According to r²SCAN+rVV10 with HSE06 band edges, a copper(001) coating on matlockite-structured lanthanum oxybromide (001) has an n-type Schottky barrier of 1.25 eV.
According to r2SCAN, a titanium nitride contact to CdZnTe2(110) has a γ_int of 1.85 J/m².
According to r²SCAN+rVV10, a magnesium(10-10)/boron(01-12) stack has a shortest interatomic distance across the interface of 2.26 Å and an interfacial dipole shift of -1.10 eV.
According to r2SCAN, TaV2C (C2221) has a D_calc of 9.55 g cm⁻³, a decomposition energy ΔE_d (compound minus competing phases) of 82 meV atom⁻¹, an E_coh of 6.61 eV/atom and a N(E_F) of 0.55 per eV per atom.
According to r2SCAN, Fe3Ta on amorphous ZrO2 (remark: a learned potential made the glass) has an electrode work function (WF) after interface cleavage of 4.04 eV and a work of separation with slabs frozen at the interface geometry of 3.02 J/m².
According to r²SCAN+rVV10 with HSE06 band edges, Rh(001) on Y2Si2O7(110) (thortveitite structure) has an n-type Schottky barrier of 2.86 eV.
At the r²SCAN+rVV10 with HSE06 band edges level, a gadolinium scandate (001)/aluminum arsenide (110) junction (remark: 4f levels left out) shows a VBM of GdScO3 relative to AlAs of -2.53 eV and a CBM of GdScO3 relative to AlAs of 1.77 eV.
At the r2SCAN level, the (201) surface plane of uranium nickel arsenide UNiAs2 (P4/nmm) (remark: perhaps lowered by a distortion) shows a surface formation energy of 1.19 J/m².